First-principles data

crystal	space group	method	remark	result
Cu$_3$Ca$_2$O$_5$	Cmmm	Boltzmann equation in r²SCAN+U	without scattering by spins	lattice thermal conductivity anisotropy κ$_{max}$/κ$_{min}$ at 300 K (r2SCAN+U, BTE) 1.49; smallest principal value of the lattice thermal conductivity tensor at 300 K from the Boltzmann transport equation with r²SCAN+U 5.26 W m⁻¹ K⁻¹; average lattice thermal conductivity at 300 K (r2SCAN+U) 6.32 W m⁻¹ K⁻¹
ordered In$_{0.5}$Al$_{0.5}$Se	I4/mcm	HSEsol	-	E$_{form}$ -0.8 eV per atom